{"formula": "CoSi2", "case": "open step along [11-2] on the (111) surface, fluorite structure, unreconstructed, terrace ending in a whole Si-Co-Si layer, one layer high, from the vicinal (132) surface with terraces 7.5 Å wide, second lowest-energy edge termination in PBEsol at midway chemical potentials, whose least coordinated atom is Si with 5 neighbours, stoichiometric, for the Co atom with 7 neighbours within 2.76 Å", "xc": "PBEsol", "outward displacement from the bulk site (normal to the vicinal surface) [Å]": 0.06, "mean change in its bond lengths from the bulk [%]": 0.1, "centre of its occupied d states (relative to the Fermi level) [eV]": -2.16}
{"formula": "Ru", "sg": "P63/mmc", "case": "step along [1-210] (that of faces tilted towards (10-10)) on the (10-11) surface, unreconstructed, terrace ending in a close pair of planes, one layer high, from the vicinal (20-21) surface with terraces 8.5 Å wide, second lowest-energy edge termination in PBEsol, whose least coordinated atom is Ru with 6 neighbours, for the Ru atom with 6 neighbours within 3.15 Å", "xc": "PBEsol", "outward displacement from the bulk site (normal to the vicinal surface) [Å]": -0.15, "mean change in its bond lengths from the bulk [%]": -2.7, "centre of its occupied d states (relative to the Fermi level) [eV]": -2.33}
{"formula": "MgO", "sg": "Fm-3m", "case": "(311) surface plane, slab thickness 16.4 Å, surface cell 1×1, ions relaxed, plane spacing d = 0.63 Å at the cut, as-cut terminations O and Mg, O side, O atom nearest the vacuum", "xc": "r²SCAN", "remark": "may depend on the slab's thickness", "outward displacement from the bulk site [Å]": -0.11, "lateral displacement from the bulk site [Å]": 0.35, "Bader charge [e]": -1.04, "shortest O-Mg distance [Å]": 1.943, "atomic magnetic moment [μB]": 0.63}
{"formula": "Mo", "sg": "Im-3m", "case": "step along [01-1] (that of faces tilted towards (111)) on the (211) surface, stepped (322) face without reconstruction, monolayer steps, 9.0 Å terrace width, 10-coordinate Mo atom counting bonds up to 3.25 Å", "xc": "PBEsol", "outward displacement from the bulk site (normal to the vicinal surface) [Å]": -0.08, "mean change in its bond lengths from the bulk [%]": -1.7, "centre of its occupied d states (relative to the Fermi level) [eV]": -2.54}
{"formula": "NiAl", "sg": "Pm-3m", "case": "step along [010] on the Al-ended (100) surface, unreconstructed single-layer step, vicinal (501) surface, terrace width 14.3 Å, second most stable edge termination in PBEsol at mid-range chemical potentials, lowest-coordinated atom Al (CN 6), 0.5 excess Al atoms per period relative to bulk and terraces, for the Al atom with CN 6 (cutoff 2.98 Å)", "xc": "PBEsol", "outward displacement from the bulk site (normal to the vicinal surface) [Å]": -0.37, "mean change in its bond lengths from the bulk [%]": 3.0}
{"formula": "Cu", "sg": "Fm-3m", "case": "(210) surface plane, 16.0 Å slab model cut between planes separated by 0.80 Å, positions optimized in a (1×1) cell, copper site 0.68 Å deeper than the outermost atom", "xc": "r²SCAN", "outward displacement from the bulk site [Å]": -0.01, "lateral displacement from the bulk site [Å]": 0.00, "Bader charge [e]": -0.02, "shortest Cu-Cu distance [Å]": 2.482}
{"formula": "RuAl", "sg": "Pm-3m", "case": "step along [011] on the Al-ended (100) surface, unreconstructed, one layer high, from the vicinal (3 -1 1) surface with terraces 6.3 Å wide, third lowest-energy edge termination in PBEsol at midway chemical potentials, whose least coordinated atom is Al with 7 neighbours, with 1 fewer Al atom per period than the crystal and its terraces would have, for the Ru atom with 13 neighbours within 3.09 Å", "xc": "PBEsol", "outward displacement from the bulk site (normal to the vicinal surface) [Å]": 0.03, "mean change in its bond lengths from the bulk [%]": -0.2, "centre of its occupied d states (relative to the Fermi level) [eV]": -2.27}
{"formula": "WSi2", "sg": "I4/mmm", "case": "(103) surface plane, C11b-type, relaxed 1×1 slab of thickness 16.2 Å, cleaved between layers 2.00 Å apart, each face terminated by W and Si, Si site at a depth of 0.09 Å from the outermost atom", "xc": "r²SCAN", "outward displacement from the bulk site [Å]": -0.05, "lateral displacement from the bulk site [Å]": 0.10, "Bader charge [e]": -0.05, "shortest Si-W distance [Å]": 2.531}
{"formula": "TiN", "sg": "Fm-3m", "case": "open step along [11-2] on the N-ended (111) surface, unreconstructed, one layer high, from the vicinal (375) surface with terraces 7.4 Å wide, lowest-energy edge termination in PBEsol at midway chemical potentials, whose least coordinated atom is N with 3 neighbours, with 1 fewer N atom per period than the crystal and its terraces would have, for the N atom with 5 neighbours within 2.53 Å", "xc": "PBEsol", "outward displacement from the bulk site (normal to the vicinal surface) [Å]": -0.08, "mean change in its bond lengths from the bulk [%]": -1.9}
{"formula": "Ir", "sg": "Fm-3m", "case": "step along [011] on the (100) surface, stepped (7 -1 1) face without reconstruction, monolayer steps, 9.5 Å terrace width, 10-coordinate Ir atom counting bonds up to 3.25 Å", "xc": "PBEsol", "outward displacement from the bulk site (normal to the vicinal surface) [Å]": 0.06, "mean change in its bond lengths from the bulk [%]": -0.4, "centre of its occupied d states (relative to the Fermi level) [eV]": -3.38}
{"formula": "NiSi", "sg": "Pnma", "case": "(010) surface, MnP-type structure, axes b < a < c, 16.7 Å slab, relaxed in the 1×1 cell, cut between atomic planes 1.67 Å apart, with Ni and Si outermost on both sides, for the Si atom 1.62 Å below the outermost atom", "xc": "r²SCAN", "outward displacement from the bulk site [Å]": 0.00, "lateral displacement from the bulk site [Å]": 0.04, "Bader charge [e]": 0.68, "shortest Si-Ni distance [Å]": 2.222}
{"formula": "MoSi2", "case": "step along [3-31] on the (110) surface, C11b structure, unreconstructed, one layer high, from the vicinal (2 1 -3) surface with terraces 3.4 Å wide, mean over the Si atoms with 9 neighbours within 3.13 Å", "xc": "PBEsol", "outward displacement from the bulk site (normal to the vicinal surface) [Å]": 0.10, "mean change in its bond lengths from the bulk [%]": 0.1}
{"formula": "Al3Sc", "case": "A step (close-packed, with a square microfacet) on the (111) surface, L12 structure, unreconstructed, one layer high, from the vicinal (223) surface with terraces 11.6 Å wide, second lowest-energy edge termination in PBEsol at midway chemical potentials, whose least coordinated atom is Al with 7 neighbours, with 0.33 fewer Sc atoms per period than the crystal and its terraces would have, mean over the Al atoms with 7 neighbours within 3.46 Å", "xc": "PBEsol", "outward displacement from the bulk site (normal to the vicinal surface) [Å]": -0.11, "mean change in its bond lengths from the bulk [%]": -1.7}
{"formula": "NiSi2", "case": "B step (close-packed, with a triangular microfacet) on the (111) surface, fluorite structure, unreconstructed, terrace ending in a whole Si-Ni-Si layer, one layer high, from the vicinal (110) surface with terraces 4.4 Å wide, second lowest-energy edge termination in PBEsol at midway chemical potentials, whose least coordinated atom is Ni with 4 neighbours, with 1 fewer Si atom per period than the crystal and its terraces would have, for the Si atom with 5 neighbours within 2.80 Å", "xc": "PBEsol", "outward displacement from the bulk site (normal to the vicinal surface) [Å]": -0.14, "mean change in its bond lengths from the bulk [%]": -3.2}
{"formula": "PtAl2", "sg": "Fm-3m", "case": "(100) surface plane, fluorite-type structure, 17.7 Å slab, relaxed in the 1×1 cell, cut between atomic planes 1.47 Å apart, with Pt outermost on one side and Al on the other, on the side cut with Pt outermost, for the Al atom 1.31 Å below the outermost atom", "xc": "r²SCAN", "outward displacement from the bulk site [Å]": -0.01, "lateral displacement from the bulk site [Å]": 0.00, "Bader charge [e]": 1.98, "shortest Al-Pt distance [Å]": 2.462}
{"formula": "Co", "sg": "Fm-3m", "case": "(111) surface plane, bulk cleaved between atomic layers separated by 2.00 Å, 16.0 Å slab, 1×1 in-plane cell, outermost Co after relaxation", "xc": "PBEsol", "outward displacement from the bulk site [Å]": -0.05, "lateral displacement from the bulk site [Å]": 0.00, "Bader charge [e]": -0.02, "shortest Co-Co distance [Å]": 2.401, "atomic magnetic moment [μB]": 1.75}